DFT results

According to LDA, H₂HgNBr (No. 51) has an orientationally averaged effective hole mass (harmonic average) of 0.711 m_0, a Voigt–Reuss–Hill shear modulus of 12.74 GPa, a VRH-averaged elastic modulus E of 35.08 GPa, an ω_max(Γ) of the simulation cell of 3147 cm⁻¹, a Poisson's ratio from the Hill-averaged bulk and shear moduli of 0.377 and a v_L (polycrystal) of 3.140 km/s.
At the PBEsol level, a neutral Ca monovacancy in Ca₆Ag₁₆N (No. 229) (46-atom cell) shows a density of states within about 0.4 eV of the Fermi energy of 0.351 states/eV per atom.
According to HSEsol, a (11-20) slab of YAlCO (No. 166) (5.2 Å film) has an ionization potential (IP) of 3.60 eV.
At the optB88-vdW level, a neutral Ga-on-Co antisite defect in BaCoGa₄ (No. 51) (24-atom cell, from the pure elements) (remark: doubtful: it includes the strain energy of another functional's geometry) shows a formation enthalpy of 0.64 eV.